Calculated properties

gaseous SiF3(dmp), name: (3-dimethylaminopropyl)trifluorosilane
functional: ωB97X-D3(BJ)
shortest Si-F distance (center to ligand): 1.609 Å
longest Si-F distance (center to ligand): 1.626 Å
Si-C distance (center to ligand): 1.872 Å
Si-N distance: 2.230 Å
smallest C-Si-F angle: 97 degrees
largest C-Si-F angle: 126 degrees